Computed values

| Crystal | Symmetry | Method | Remark | Relative permittivity εr (electronic contribution, averaged over directions) | Polarization-averaged long-wavelength refractive index |
|---|---|---|---|---|---|
| scandium orthophosphate | Cmmm | DFT (PBEsol) | doubtful | 4.474 | 2.115 |